Mg-site Be in trigonal ordered Mg0.25Cd0.75S [P3m1] (1 in 4) was studied in mBEEF (remark: doubtful: it includes the strain energy of another functional's geometry), where its substitution energy E_sub equals 1.78 eV. The (001) surface plane of orthorhombic NpSi [Cmcm] (17.0 Å film) was studied in r2SCAN+SOC (remark: doubtful: it includes the strain energy of another functional's geometry), where its surface energy equals 1.50 J/m2.